When Bi in place of Si at the interface of C54-TiSi2(010) on Si(001) (1.35×10¹⁴ per cm²) is calculated with r2SCAN meta-GGA (remark: the contact is strongly strained; an idealized interface; this method failed its lab check), the energy relative to the main interface site (in place of Si, in the interior of Si) is 1.14 eV, the energy relative to the main interface site (in place of Si, in the seventh atomic layer of Si) is 1.02 eV, the energy relative to the main interface site (in place of Si, in the third atomic layer of Si) is 0.22 eV, the energy relative to the main interface site (in place of Si, in the second atomic layer of Si) is 0.00 eV, the energy relative to the main interface site (in place of Si, in the first atomic layer of Si) is 0.36 eV and the energy relative to the main interface site (in place of Si, in the second atomic layer of C54-TiSi2) is 0.28 eV.
We ran HSE06 hybrid DFT on Te-doped Sc3Si5(11-20)/Si(001) interface (Te on Si site) (1.12 x 10^14 cm^-2) (remark: a lone dopant may differ; an idealized interface; the same calculation in r2SCAN failed its lab check) and found that its energy relative to the main interface site (in place of Si, in the interior of Si) is 2.53 eV, its energy relative to the main interface site (in place of Si, in the third atomic layer of Si) is 2.46 eV, its energy relative to the main interface site (in place of Si, in the third atomic layer of Sc3Si5) is 0.00 eV and its energy relative to the main interface site (in place of Si, in the interior of Sc3Si5) is 0.39 eV.
We ran HSE06 hybrid DFT on SiO2 layer on 4H-SiC(0001) with Si replaced by Hf at the interface (1.74 x 10^14 cm^-2) (remark: a nearly equal site gives another shift; energies inside the oxide are probably several eV too high; an idealized interface; this method failed its lab check) and found that its energy relative to the main interface site (in place of Si, in the interior of 4H-SiC) is 3.30 eV, its energy relative to the main interface site (in place of Si, in the interface) is 0.00 eV and its energy relative to the main interface site (in place of Si, in the interior of SiO2) is 0.83 eV.
We ran r2SCAN meta-GGA on H interstitial at the PtSi(110)/Si(111) interface (1.3 x 10^14 cm^-2) (remark: another sort of site lies lower; a lone dopant may differ; an idealized interface; this method failed its lab check) and found that its energy relative to the main interface site (as an interstitial, in the interior of Si) is 1.41 eV, its energy relative to the main interface site (as an interstitial, in the interface) is 0.00 eV, its energy relative to the main interface site (in place of Pt, in the interface) is -0.13 eV, its energy relative to the main interface site (as an interstitial, in the interior of PtSi) is 1.15 eV, its energy relative to the main interface site (in place of Si, in the interior of PtSi) is 0.73 eV and its energy relative to the main interface site (in place of Pt, in the interior of PtSi) is 0.78 eV.